Simulation summary

Compound  Symmetry  Method  Remark  Bulk modulus B0 [GPa]
SrCa2F6  I4/mmm, #139  PET-MAD-S 1.6 (machine-learned potential)  -  81
Mn2FeNi3  Cmmm  MEAM (force field)  doubtful: it relaxed to a cell whose proportions differ from the given one's by over 8%  167